DFT results

GGA-PBEsol gives Zn2Sn2Se3Te (C2, No. 5) a lowest zone-center optical phonon frequency (negative if imaginary) of 50.58 cm^-1.